DFT results

[HSE06 on r2SCAN geometries] added lanthanum atom in amorphous SiOₓ at x = 1.75, Fermi level at mid-gap (remark: not checked against measurements; the glass is a bond-switching model): energetically favoured charge state = 1 e
[r2SCAN+rVV10 on r2SCAN geometries] Co interstitial in a-TeO₂, Fermi level at mid-gap (remark: not checked against measurements; a learned potential made the glass): energetically favoured charge state = 2 e
[HSE06 on r2SCAN geometries] silicon carbide (SiC) (P6₃mc, #186), interstitial oxygen at an a-type threading edge dislocation (TED), 4H polytype, Burgers vector 1/3⟨11-20⟩, line along [0001], glide plane (1-100), lowest core structure found, one defect per 10.1 Å of line (remark: not checked against measurements): thermodynamically stable defect charge state at the core, midgap Fermi level = 1 e, thermodynamically stable defect charge state in bulk, midgap Fermi level = 0.00 e, core-site defect level (+2/+1) above bulk E_v = 1.15 eV, core-site defect level (+1/0) above bulk E_v = 1.75 eV, ε(0/-2) − E_VBM in the bulk = 2.49 eV
[r2SCAN+rVV10 on r2SCAN geometries] K interstitial in a-Sc₂O₃, Fermi level at mid-gap (remark: not checked against measurements; a learned potential made the glass): energetically favoured charge state = 1 e
[r²SCAN] La interstitial in a-La₂Si₂O₇, Fermi level at mid-gap (remark: not checked against measurements; a learned potential made the glass): energetically favoured charge state = 3 e
[HSE06 on r2SCAN geometries] Ba interstitial in a-Si₂N₂O, Fermi level at mid-gap (remark: not checked against measurements; a learned potential made the glass; no lower charge was tried): energetically favoured charge state = 2 e
[HSE06 on r2SCAN geometries] Ge (Fd-3m), interstitial O at the 90° Shockley partial, Burgers vector 1/6⟨112⟩, line along ⟨110⟩, glide plane (111), core structure: glide set, with the single-period reconstruction, one defect per 16.1 Å of line (remark: not checked against measurements; an electronic state is unsure): thermodynamically stable defect charge state at the core, midgap Fermi level = 0.00 e, thermodynamically stable defect charge state in bulk, midgap Fermi level = 0.00 e
[r2SCAN+rVV10 on r2SCAN geometries] Ca interstitial in a-Al₃O₃N, Fermi level at mid-gap (remark: not checked against measurements; a learned potential made the glass): energetically favoured charge state = 2 e